Calculated properties

* gas-phase reaction SeHCl → SeH + Cl: a collision-limit estimate on ωB97M(2)//PBE0-D3(BJ) (remark: not checked against measurements) log10 of the upper limit to the high-pressure-limit rate constant (s⁻¹) at 200 °C -11.8, log10 of the upper limit to the high-pressure-limit rate constant (s⁻¹) at 300 °C -7.1, log10 of the upper limit to the high-pressure-limit rate constant (s⁻¹) at 400 °C -3.7
* the gas-phase reaction SeHMe → SeMe + H: a collision-limit estimate on r²SCAN-D4//PBE0-D3(BJ) (remark: not checked against measurements) log10 of the upper limit to the high-pressure-limit rate constant (s⁻¹) at 200 °C -18.2, log10 of the upper limit to the high-pressure-limit rate constant (s⁻¹) at 300 °C -12.2, log10 of the upper limit to the high-pressure-limit rate constant (s⁻¹) at 400 °C -8.0
* gas-phase reaction Cu(acac)(PMe3) → Cu(acac) + PMe3, acac: acetylacetonato: a collision-limit estimate on PBE0-D3(BJ) (remark: not checked against measurements) log10 of the upper limit to the high-pressure-limit rate constant (s⁻¹) at 200 °C -2.0, log10 of the upper limit to the high-pressure-limit rate constant (s⁻¹) at 300 °C 1.4, log10 of the upper limit to the high-pressure-limit rate constant (s⁻¹) at 400 °C 3.9
* gas-phase reaction W(NMe2)6 → W(NMe2)5 + NMe2: a collision-limit estimate on ωB97M(2)//PBE0-D3(BJ) (remark: not checked against measurements) log10 of the upper limit to the high-pressure-limit rate constant (s⁻¹) at 200 °C -6.9, log10 of the upper limit to the high-pressure-limit rate constant (s⁻¹) at 300 °C -1.9, log10 of the upper limit to the high-pressure-limit rate constant (s⁻¹) at 400 °C 1.6
* the gas-phase reaction SiCl3(OiPr) → SiCl3 + OiPr: a collision-limit estimate on PBE0-D3(BJ) (remark: not checked against measurements) log10 of the upper limit to the high-pressure-limit rate constant (s⁻¹) at 200 °C -31.9, log10 of the upper limit to the high-pressure-limit rate constant (s⁻¹) at 300 °C -22.8, log10 of the upper limit to the high-pressure-limit rate constant (s⁻¹) at 400 °C -16.4
* the gas-phase reaction Cr(PF3)3 → Cr(PF3)2 + PF3: a collision-limit estimate on PBE0-D3(BJ) (remark: not checked against measurements; a ground state's spin is unsure) log10 of the upper limit to the high-pressure-limit rate constant (s⁻¹) at 200 °C 5.9, log10 of the upper limit to the high-pressure-limit rate constant (s⁻¹) at 300 °C 8.1, log10 of the upper limit to the high-pressure-limit rate constant (s⁻¹) at 400 °C 9.6
* gas-phase reaction MgCl(NHtBu) → MgCl + NHtBu: a collision-limit estimate on r²SCAN-D4//PBE0-D3(BJ) (remark: not checked against measurements) log10 of the upper limit to the high-pressure-limit rate constant (s⁻¹) at 200 °C -14.4, log10 of the upper limit to the high-pressure-limit rate constant (s⁻¹) at 300 °C -8.6, log10 of the upper limit to the high-pressure-limit rate constant (s⁻¹) at 400 °C -4.6
* gas-phase reaction Sn(dmae)2 → Sn(dmae) + dmae, dmae: 2-dimethylaminoethoxo: a collision-limit estimate on CCSD(T)//PBE0-D3(BJ) (remark: not checked against measurements) log10 of the upper limit to the high-pressure-limit rate constant (s⁻¹) at 200 °C -23.3, log10 of the upper limit to the high-pressure-limit rate constant (s⁻¹) at 300 °C -15.5, log10 of the upper limit to the high-pressure-limit rate constant (s⁻¹) at 400 °C -10.0
* gas-phase reaction InMe2Et → InMeEt + Me: a collision-limit estimate on CCSD(T)//PBE0-D3(BJ) (remark: not checked against measurements) log10 of the upper limit to the high-pressure-limit rate constant (s⁻¹) at 200 °C -11.4, log10 of the upper limit to the high-pressure-limit rate constant (s⁻¹) at 300 °C -6.3, log10 of the upper limit to the high-pressure-limit rate constant (s⁻¹) at 400 °C -2.7
* gas-phase reaction Ru(PhEt)(chd) → Ru(chd) + PhEt, PhEt: ethylbenzene, chd: 1,3-cyclohexadiene: a collision-limit estimate on CCSD(T)//PBE0-D3(BJ) (remark: not checked against measurements) log10 of the upper limit to the high-pressure-limit rate constant (s⁻¹) at 200 °C -17.5, log10 of the upper limit to the high-pressure-limit rate constant (s⁻¹) at 300 °C -11.0, log10 of the upper limit to the high-pressure-limit rate constant (s⁻¹) at 400 °C -6.4
* gas-phase reaction ScCp2H → ScCp2 + H: a collision-limit estimate on PBE0-D3(BJ) (remark: not checked against measurements) log10 of the upper limit to the high-pressure-limit rate constant (s⁻¹) at 200 °C -13.0, log10 of the upper limit to the high-pressure-limit rate constant (s⁻¹) at 300 °C -7.8, log10 of the upper limit to the high-pressure-limit rate constant (s⁻¹) at 400 °C -4.2
* gas-phase reaction Ga(OtBu) → Ga + OtBu: a collision-limit estimate on r²SCAN-D4//PBE0-D3(BJ) (remark: not checked against measurements) log10 of the upper limit to the high-pressure-limit rate constant (s⁻¹) at 200 °C -27.2, log10 of the upper limit to the high-pressure-limit rate constant (s⁻¹) at 300 °C -19.6, log10 of the upper limit to the high-pressure-limit rate constant (s⁻¹) at 400 °C -14.2
* gas-phase reaction Si(CF3)Cl3 → Si(CF3)Cl2 + Cl: a collision-limit estimate on ωB97M-V//PBE0-D3(BJ) (remark: not checked against measurements) log10 of the upper limit to the high-pressure-limit rate constant (s⁻¹) at 200 °C -33.9, log10 of the upper limit to the high-pressure-limit rate constant (s⁻¹) at 300 °C -24.9, log10 of the upper limit to the high-pressure-limit rate constant (s⁻¹) at 400 °C -18.6
* gas-phase reaction Rh(Me-amd)(CO)2 → Rh(Me-amd)(CO) + CO, Me-amd: N,N'-dimethylacetamidinato: a collision-limit estimate on ωB97M(2)//PBE0-D3(BJ) (remark: not checked against measurements) log10 of the upper limit to the high-pressure-limit rate constant (s⁻¹) at 200 °C -6.3, log10 of the upper limit to the high-pressure-limit rate constant (s⁻¹) at 300 °C -2.1, log10 of the upper limit to the high-pressure-limit rate constant (s⁻¹) at 400 °C 0.9
* gas-phase reaction [Zn(NHtBu)2]2 → 2 Zn(NHtBu)2: a collision-limit estimate on PBE0-D3(BJ) (remark: not checked against measurements) log10 of the upper limit to the high-pressure-limit rate constant (s⁻¹) at 200 °C 4.0, log10 of the upper limit to the high-pressure-limit rate constant (s⁻¹) at 300 °C 7.0, log10 of the upper limit to the high-pressure-limit rate constant (s⁻¹) at 400 °C 9.2
* gas-phase reaction [Zn(SMe)2]2 → 2 Zn(SMe)2: a collision-limit estimate on r²SCAN-D4//PBE0-D3(BJ) (remark: not checked against measurements) log10 of the upper limit to the high-pressure-limit rate constant (s⁻¹) at 200 °C 4.1, log10 of the upper limit to the high-pressure-limit rate constant (s⁻¹) at 300 °C 6.8, log10 of the upper limit to the high-pressure-limit rate constant (s⁻¹) at 400 °C 8.6
* the gas-phase reaction Zr(OMe)3(OEt) → Zr(OMe)3 + OEt: a collision-limit estimate on ωB97M(2)//PBE0-D3(BJ) (remark: not checked against measurements) log10 of the upper limit to the high-pressure-limit rate constant (s⁻¹) at 200 °C -31.8, log10 of the upper limit to the high-pressure-limit rate constant (s⁻¹) at 300 °C -22.7, log10 of the upper limit to the high-pressure-limit rate constant (s⁻¹) at 400 °C -16.2
* gas-phase reaction Hf(MeCp)(NEtMe)3 → Hf(MeCp)(NEtMe)2 + NEtMe: a collision-limit estimate on ωB97M-V//PBE0-D3(BJ) (remark: not checked against measurements) log10 of the upper limit to the high-pressure-limit rate constant (s⁻¹) at 200 °C -20.6, log10 of the upper limit to the high-pressure-limit rate constant (s⁻¹) at 300 °C -13.4, log10 of the upper limit to the high-pressure-limit rate constant (s⁻¹) at 400 °C -8.3
* the gas-phase reaction Sn(nPr)4 → Sn(nPr)3 + nPr: a collision-limit estimate on PBE0-D3(BJ) (remark: not checked against measurements) log10 of the upper limit to the high-pressure-limit rate constant (s⁻¹) at 200 °C -7.7, log10 of the upper limit to the high-pressure-limit rate constant (s⁻¹) at 300 °C -2.5, log10 of the upper limit to the high-pressure-limit rate constant (s⁻¹) at 400 °C 1.1
* the gas-phase reaction Ag(hfac)(PF3) → Ag(hfac) + PF3, hfac: hexafluoroacetylacetonato: a collision-limit estimate on PBE0-D3(BJ) (remark: not checked against measurements) log10 of the upper limit to the high-pressure-limit rate constant (s⁻¹) at 200 °C 6.3, log10 of the upper limit to the high-pressure-limit rate constant (s⁻¹) at 300 °C 8.4, log10 of the upper limit to the high-pressure-limit rate constant (s⁻¹) at 400 °C 9.8
* gas-phase reaction CF3I → CF2I + F: a collision-limit estimate on ωB97M(2)//PBE0-D3(BJ) (remark: not checked against measurements) log10 of the upper limit to the high-pressure-limit rate constant (s⁻¹) at 200 °C -36.7, log10 of the upper limit to the high-pressure-limit rate constant (s⁻¹) at 300 °C -27.2, log10 of the upper limit to the high-pressure-limit rate constant (s⁻¹) at 400 °C -20.4
* the gas-phase reaction BaH2 → BaH + H: a collision-limit estimate on PBE0-D3(BJ) (remark: not checked against measurements) log10 of the upper limit to the high-pressure-limit rate constant (s⁻¹) at 200 °C -10.0, log10 of the upper limit to the high-pressure-limit rate constant (s⁻¹) at 300 °C -5.6, log10 of the upper limit to the high-pressure-limit rate constant (s⁻¹) at 400 °C -2.5
* gas-phase reaction InH2 → InH + H: a collision-limit estimate on r²SCAN-D4//PBE0-D3(BJ) (remark: not checked against measurements) log10 of the upper limit to the high-pressure-limit rate constant (s⁻¹) at 200 °C -2.2, log10 of the upper limit to the high-pressure-limit rate constant (s⁻¹) at 300 °C 0.8, log10 of the upper limit to the high-pressure-limit rate constant (s⁻¹) at 400 °C 3.0
* gas-phase reaction GeCl2(PH3) → GeCl2 + PH3: a collision-limit estimate on ωB97M(2)//PBE0-D3(BJ) (remark: not checked against measurements) log10 of the upper limit to the high-pressure-limit rate constant (s⁻¹) at 200 °C 12.9
* gas-phase reaction AlMe2Cl(NH2Me) → AlMe2Cl + MeNH2: a collision-limit estimate on CCSD(T)//PBE0-D3(BJ) (remark: not checked against measurements) log10 of the upper limit to the high-pressure-limit rate constant (s⁻¹) at 200 °C 4.1, log10 of the upper limit to the high-pressure-limit rate constant (s⁻¹) at 300 °C 6.6, log10 of the upper limit to the high-pressure-limit rate constant (s⁻¹) at 400 °C 8.3
* gas-phase reaction NbCl4(OiPr) → NbCl4 + OiPr: a collision-limit estimate on ωB97M(2)//PBE0-D3(BJ) (remark: not checked against measurements) log10 of the upper limit to the high-pressure-limit rate constant (s⁻¹) at 200 °C -18.2, log10 of the upper limit to the high-pressure-limit rate constant (s⁻¹) at 300 °C -11.6, log10 of the upper limit to the high-pressure-limit rate constant (s⁻¹) at 400 °C -6.9
* gas-phase reaction InF3(CO) → InF3 + CO: a collision-limit estimate on CCSD(T)//PBE0-D3(BJ) (remark: not checked against measurements) log10 of the upper limit to the high-pressure-limit rate constant (s⁻¹) at 200 °C 11.4, log10 of the upper limit to the high-pressure-limit rate constant (s⁻¹) at 300 °C 12.2, log10 of the upper limit to the high-pressure-limit rate constant (s⁻¹) at 400 °C 12.8
* gas-phase reaction CuCl(SMe2) → CuCl + Me2S: a collision-limit estimate on ωB97M-V//PBE0-D3(BJ) (remark: not checked against measurements) log10 of the upper limit to the high-pressure-limit rate constant (s⁻¹) at 200 °C -0.6, log10 of the upper limit to the high-pressure-limit rate constant (s⁻¹) at 300 °C 2.5, log10 of the upper limit to the high-pressure-limit rate constant (s⁻¹) at 400 °C 4.7
* gas-phase reaction CuCl(NH3) → CuCl + NH3: a collision-limit estimate on PBE0-D3(BJ) (remark: not checked against measurements) log10 of the upper limit to the high-pressure-limit rate constant (s⁻¹) at 200 °C -1.9, log10 of the upper limit to the high-pressure-limit rate constant (s⁻¹) at 300 °C 1.4, log10 of the upper limit to the high-pressure-limit rate constant (s⁻¹) at 400 °C 3.7
* gas-phase reaction Co(CO)2(NO)(PEt3) → Co(CO)(NO)(PEt3) + CO: a collision-limit estimate on r²SCAN-D4//PBE0-D3(BJ) (remark: not checked against measurements; the functionals disagree widely; the program warned about an electronic state) log10 of the upper limit to the high-pressure-limit rate constant (s⁻¹) at 200 °C -4.9, log10 of the upper limit to the high-pressure-limit rate constant (s⁻¹) at 300 °C -0.8, log10 of the upper limit to the high-pressure-limit rate constant (s⁻¹) at 400 °C 2.1
* the gas-phase reaction Ir(Me-amd)(chd) → Ir(Me-amd) + chd, Me-amd: N,N'-dimethylacetamidinato, chd: 1,3-cyclohexadiene: a collision-limit estimate on CCSD(T)//PBE0-D3(BJ) (remark: not checked against measurements) log10 of the upper limit to the high-pressure-limit rate constant (s⁻¹) at 200 °C -25.6, log10 of the upper limit to the high-pressure-limit rate constant (s⁻¹) at 300 °C -17.5, log10 of the upper limit to the high-pressure-limit rate constant (s⁻¹) at 400 °C -11.8
* gas-phase reaction [AlH2(NEt2)]2 → 2 AlH2(NEt2): a collision-limit estimate on CCSD(T)//PBE0-D3(BJ) (remark: not checked against measurements) log10 of the upper limit to the high-pressure-limit rate constant (s⁻¹) at 200 °C -4.9, log10 of the upper limit to the high-pressure-limit rate constant (s⁻¹) at 300 °C -0.5, log10 of the upper limit to the high-pressure-limit rate constant (s⁻¹) at 400 °C 2.6